Calculated properties

r2SCAN+rVV10 gives the reaction O-Co(C5H5)* + iPrOH → O-Co(OiPr)* + CpH (co-reactant's ligand exchange; following O-H* + CoCp2 → O-Co(C5H5)* + CpH; the grafted Co is bonded to one O and one OH of the surface) on α-cristobalite SiO2(101) with 4.9 single silanols per nm² (1.63 nm² cell) (remark: a second program differs on some of this step's energies; the reference surface isn't in its lowest form; the reference surface relaxed to a lower form) a length of the new Co-O bond in the product of 1.83 Å and a length of the new H-O bond in the product of 0.97 Å.